DFT results

[r²SCAN+rVV10] Cd3Mg2S4Te (I-4m2, tetragonal): ΔEf = -1.05 eV atom⁻¹
[DFT (r2SCAN)] CoNbSi (Pnma, orthorhombic): ΔEf = -0.69 eV atom⁻¹
[revTPSS] La2Ir (R-3m): ΔEf = -0.43 eV atom⁻¹
[r²SCAN+D4] Cl12HfMo6S14 (P-3m1, trigonal): ΔEf = -1.06 eV atom⁻¹
[DFT (PBEsol)] Cu5Ni2Zr2 (C2/m, monoclinic): ΔEf = -0.27 eV atom⁻¹
[DFT (r2SCAN)] KORb (Pnma, orthorhombic): ΔEf = -1.11 eV atom⁻¹
[r²SCAN+rVV10] As2Ge2PtSi3 (P-1, triclinic): ΔEf = -0.19 eV atom⁻¹
[DFT (r2SCAN)] Li2Nb3O6 (P-31m, trigonal): ΔEf = -2.58 eV atom⁻¹
[DFT (r2SCAN)] Co4Ge (R-3m, rhombohedral): ΔEf = 0.00 eV atom⁻¹
[r²SCAN0] Ca15CuO16 (Immm, orthorhombic): ΔEf = -3.04 eV atom⁻¹
[revTPSS] CrSi2-type Ge2Nb: ΔEf = -0.52 eV atom⁻¹ [lab value: formation enthalpy -87.1 kJ/mol (hexagonal, 298 K, derived from disproportionation temperature and thermodynamic data)]
[DFT (r2SCAN)] CrB-type LaGa (Cmcm): ΔEf = -0.69 eV atom⁻¹